DFT results

| crystal | symmetry | system | method | remark | result |
|---|---|---|---|---|---|
| wurtzite GaN | - | As(i), q = +3, defect density 1×10²⁰ cm⁻³, RTA at 300 K, without phonon-carrier scattering | HSE06 (partly with r²SCAN force constants) + T-matrix and Boltzmann transport | the same calculation in r2SCAN missed its lab check on dopants that give free carriers; the defect's scattering is probably a little low | phonon frequency at 50% thermal conductivity accumulation 1.5 THz; phonon mean free path (MFP) at which cumulative κ reaches 50% of the total 1400 nm |
| alpha-quartz SiO2 | - | nearest-neighbor C(O)–Li(i) pair, spin magnetic moments of 1 and 2 μB in charge states +2 and +1, respectively, metastable in charge state +1 | r²SCAN | one charge is never the lowest (negative U); the pair isn't bound at some charges; one vibration describes it poorly; from an extrapolated curve; such barriers missed their lab check, and real ones can be far lower | classical barrier for electron capture at charge state +2 (configuration-coordinate diagram) 0.06 eV; Marcus barrier for electron capture in charge state +2 0.14 eV; activation barrier for capture of a hole at charge +1, Marcus model 0.01 eV |
| amorphous In-Ga-Zn oxide (In:Ga:Zn = 1:3:6) | - | Zn atom (bonded to 4 O; 2.21 Å from the defect) at an O vacancy (charge +2; the missing O was bonded to 1 In, 1 Ga and 2 Zn; nearest metals Ga at 2.2 Å, Zn at 2.2 Å, Zn at 2.3 Å, In at 2.5 Å and Zn at 2.9 Å) | r²SCAN | not checked against measurements; a learned potential made the glass; without the cell's charged background, about 0.2 eV higher per unit of positive charge; with the core hole its sign may differ | initial-state contribution to the Zn 1s binding energy shift from the average over Zn atoms in the defect-free film -0.10 eV; Zn 1s BE shift (initial state only, same atom, defective minus pristine) -0.07 eV |
| TiN | Fm-3m | type-B close-packed step edge with a triangular microfacet on the Ti-terminated (111) face, unreconstructed monolayer-high step on vicinal (553) with 11.2 Å wide terraces, second most favorable edge termination in PBEsol at the midpoint of the chemical potential range, 2-fold Ti as its least coordinated atom, N-deficient by 0.33 atoms per step repeat compared with bulk plus terraces | LDA on rescaled PBEsol geometries | the same calculation in r2SCAN+rVV10 missed its lab check; the unreconstructed terrace may be unstable against steps | ledge energy per edge period with μ at the mean of its pure-element bounds 942 meV; step formation energy β per unit length (chemical potentials halfway between the elemental limits) 318.5 meV/Å; step energy per repeat unit under Ti-rich conditions (Δμ_Ti = 0 relative to elemental Ti) 216 meV; step energy per repeat unit under N-rich conditions (Δμ_N = 0 relative to elemental N) 1668 meV |
| bare Cu(100) | - | ordered monolayer of the thiol C11H22S (R-SH → RS* + ½ H2, R = undec-10-enyl), 5.26 molecules per nm², 2 per cell | rev-vdW-DF2 | this kind of calculation missed its lab check; without the metal adatoms that real thiolates bind; such changes were mostly too negative | work function change upon coating -1.43 eV |
| a shorted capacitor of tetragonal (P4mm) PbZr0.5Ti0.5O3 (001) between TiN(001) electrodes | - | 16 cation planes thick, ending in (Zr,Ti)O2 below and PbO above, ordered alloy, rock-salt TiN strained to fit the film, abrupt single-domain model, at the top electrode | TASK on r²SCAN+rVV10 geometries | the same calculation in r2SCAN+rVV10 missed its lab check; the electrode is strained by up to 5.5%; sensitive to spin; carriers spilled into the film in r2SCAN+rVV10, so barriers and fields reflect a pinned band edge, not the interface; electrons in the film probably pin an interface's barrier; includes any change in the interface's bonding | ferroelectric modulation of the electron barrier height (polarisation away from minus towards the electrode) -0.45 eV |
| S/Os(0001) (single adatom) | - | - | r²SCAN+rVV10 | - | closest Os separation at the diffusion saddle point (lowest-barrier hop) 2.29 angstrom; height above the topmost atom of the clean surface at the saddle point of the lowest-barrier hop 1.85 angstrom; net atomic charge from Bader analysis at the saddle of the easiest hop -0.46 e; magnitude of the Hirshfeld atomic spin population N↑ − N↓ of the adatom at the easiest hop's saddle point 0.00 μB |
| diamond cubic Si | Fd-3m | Ga on Si's site next to interstitial Ni, net spin 1 μB at charge 0 and 0 μB at charge -1 | HISS | such barriers missed their lab check, and real ones can be far lower | classical barrier for electron capture at charge state 0 (configuration-coordinate diagram) 0.23 eV; Marcus barrier for electron capture in charge state 0 0.22 eV; activation barrier for capture of a hole at charge -1, Marcus model 1.32 eV |
| gas-phase formation of Ni(CH3S)Cl and HCl from NiCl2 and CH3SH by protonolysis | - | - | ωB97M-V//ωB97X-D3(BJ) | this method missed its lab check on transition metals' reaction enthalpies | enthalpy of reaction at 298 K 37.5 kJ mol⁻¹; Gibbs free energy change for the reaction at 100 °C and 1 bar 34.2 kJ mol⁻¹; Gibbs free energy change for the reaction at 200 °C and 1 bar 33.7 kJ mol⁻¹; Gibbs free energy change for the reaction at 300 °C and 1 bar 33.3 kJ mol⁻¹; Gibbs free energy change for the reaction at 400 °C and 1 bar 32.9 kJ mol⁻¹ |
| a-InGaO (In:Ga = 1:5) | - | O atom (bonded to 3 Ga; 2.85 Å from the defect) at an O vacancy with one H 2.8 Å away (charge -1; as H on metal; the missing O was bonded to 3 Ga; the metals nearest to the vacant site are Ga at 1.5 Å, Ga at 1.7 Å, Ga at 2.2 Å, Ga at 3.2 Å and Ga at 3.3 Å) | HSE06 on r²SCAN geometries | such values missed their lab check; a learned potential made the glass; metals trap two of the electrons, and in HSE06 such forms are almost never as stable as charge +1 | C_Q (e²qQ/h) of ¹⁷O 3.27 MHz |
| ZrSiO4 | I41/amd | interstitial Co | r²SCAN with HSE06 band edges | a lower state may be missing; less sure for a partly filled d or f shell; an unsure finite-size correction; the host's gap may be too narrow | E(3+/2+) - E_VBM 1.63 eV; E_CBM - E(3+/2+) 4.82 eV |
| one additional C atom incorporated in an amorphous Ta36Si14N50 matrix | - | in one cell, at the most stable site, with nearby atoms Si 1.84, Ta 2.16, Ta 2.19, Ta 2.19, Ta 2.25 Å away, without zero-point energy | PBEsol on rescaled r²SCAN geometries | not checked against measurements; a most stable site has a host atom moved to another place, and a lower one may have been missed; a learned potential made the glass | heat of solution per atom at the most favorable site, relative to diamond -0.06 eV |